When Ru(acac)2(CO) adsorbed on Ru(0001) (acac: acetylacetonate) is calculated with optB88-vdW//rev-vdW-DF2 (remark: the same calculation in rev-vdW-DF2 missed its lab check), the formation energy taking Ru(s), CH$_{4}$(g), H$_{2}$O(g) and H$_{2}$(g) as the reference states is 9.04 eV.
When MoO(CH$_{2}$CHCHCH$_{2}$) on Mo(110) is calculated with r2SCAN+rVV10//rev-vdW-DF2 (remark: the same calculation in rev-vdW-DF2 missed its lab check; close to its periodic image, so may depend on the cell's size), the formation energy taking Mo(s), CH$_{4}$(g), H$_{2}$O(g) and H$_{2}$(g) as the reference states is 1.27 eV.